Calculated properties

Q: What does DFT-LDA give for a freestanding sheet of Mn3PtS8 (R-3m, rhombohedral) (1 layer)?
A: The IP is 6.03 eV.

Task: estimate the DFT (r2SCAN) result for a NaCoNi2O6(010) slab (C2/m, monoclinic) (12.5 Å film).
Answer: IP 6.00 eV

Q: What does DFT (PBEsol) give for an YAgOSe(11-20) slab (R-3m, rhombohedral) (5.9 Å film) (remark: doubtful: the cells may differ in a second way, such as a distortion that only some of them made, so their differences needn't come from the stated change)?
A: The IP is 4.69 eV.

Q: What does DFT (PBEsol) give for a CaNbO4(110) slab (P-1, triclinic) (3.7 Å film)?
A: The IP is 5.96 eV.

Task: estimate the optPBE-vdW result for an In4AlP4As(100) slab (I-4m2, tetragonal) (4.1 Å film).
Answer: IP 5.34 eV

Task: estimate the DFT-LDA result for the (11-20) surface of ScInSe2 (R-3m) (3.9 Å film).
Answer: IP 5.62 eV

Task: estimate the HSEsol result for the (11-20) surface of CdInSbSe (R3m) (6.7 Å film).
Answer: IP 5.49 eV

Task: estimate the hybrid DFT (HSE06) result for a Ga2Al2BAs5(11-20) slab (R3m, rhombohedral) (3.9 Å film).
Answer: IP 5.84 eV

Task: estimate the HSE06@PBE result for a GaAl2As3(11-20) slab (P3m1, trigonal) (4.0 Å film).
Answer: IP 5.93 eV

Q: What does DFT (PBEsol) give for a freestanding sheet of LaOAt?
A: The IP is 5.95 eV.

Q: What does hybrid DFT (HSE06) give for a Ba2InPbP(010) slab (P21/m, monoclinic) (4.7 Å film) (remark: doubtful: this k-mesh is coarse for a metal)?
A: The IP is 2.47 eV.

Task: estimate the r2SCAN+rVV10 result for a sheet of PtS2Cl2 (C2/m) (1 layer).
Answer: IP 7.02 eV